InSbO4 (P2/c) by r2SCAN+rVV10 => theoretical lowest direct bandgap 2.01 eV
LaPt6B2 (P6/mmm) by r2SCAN => magnetization M 0.00 μ_B/atom
IrBe (Pm-3m), (100) facet, another cut by r2SCAN => E_surf 2.67 J m⁻²
TiN: the TiN(001) surface with 1 Cl and 2 H added, and 1 N removed, structure 73d6cc by PBEsol => E − E_initial -2.97 eV
SnSe:Na ([Na] = 10^19 cm⁻³, growth temperature 400 °C, anion share 1) by HSE (33% exact exchange) defect energies in mass action (remark: in holes, at the solubility limit) => log10 of the maximum achievable doping in cm⁻³ 19.25
ThAuSi (P-6m2), (10-12) surface by PBE => E_surf 1.45 J m⁻²
Nb4VSn2Si (I4/mcm) by r2SCAN => largest atom-resolved magnetic moment 1.66 Bohr magnetons, net magnetization 0.00 T, magnitude of the spin polarization at the Fermi level 0.0 %, magnetic energy difference ΔE = E_other − EFM (lowest-energy other order) -141 meV per magnetic atom
ThFe2Si2 (I4/mmm), (001) facet by r2SCAN (remark: on (001), nearest to Si and Th) => r²SCAN barrier height ΔE‡ for dissociating adsorbed NH3 0.67 eV, transition-state energy ETS for dissociative adsorption of NH3 (r²SCAN) -0.17 eV, r2SCAN energy of NH3 fragments coadsorbed on neighboring sites -1.71 eV
CN|Ge2|H at −2.5% strain with 25×10¹² electrons per cm² by LDA (rigid bands) => Stark shift of Eg 11 meV, voltage on the gate -1.26 V, CET 1.82 nm
(dimethylamino)trimethylgermane at 330 °C by B3LYP-D3(BJ) saddle energies with OrbMol vibrations in transition-state theory => base-10 logarithm of the selectivity for oxide 7.47
Ac2Ru2Al (Cmce), (010) facet by r2SCAN => E_surf 0.78 J m⁻²
chalcopyrite CdSiP2 by r2SCAN+rVV10 => density ρ 3.99 g/cm^3, energy relative to the most stable decomposition products -121 meV/atom, cohesive energy 3.59 eV atom⁻¹ [measured: density 4 g/cm³ (chalcopyrite)]
PbCuBS3 (P213) by r2SCAN+rVV10 => mh* along the heaviest direction 2.49 m₀, VB1–VB2 splitting at the VBM 0.22 eV, minimum energy separation to the next conduction band for states near the CBM 0.33 eV, closest approach in energy of the top valence band to the next lower band around the VBM 0.00 eV, energy of the lowest opposite-spin conduction state above the conduction band minimum 0.00 eV, absolute VBM offset between spin channels 0.00 eV
AcSe (Fm-3m) by PBE => magnetization M 0.00 μ_B/atom
K3Na2AlO4 (P1) by HSE06 => theoretical lowest direct bandgap 4.22 eV
MgPd2Sb (Fm-3m), (110) facet by RPBE => energy of oxygen adsorption with the revised Perdew–Burke–Ernzerhof (RPBE) functional 0.71 eV, adsorption energy of CO calculated with the RPBE functional -0.57 eV, O adsorption energy minus CO adsorption energy (RPBE) 1.28 eV